First-principles data

r2SCAN+rVV10 with PBEsol's Born charges and ε∞ gives cubic KTaO3 (remark: this method missed its lab check; the soft mode is very sensitive to the pseudopotentials) a static relative permittivity (at 0 K) of 225.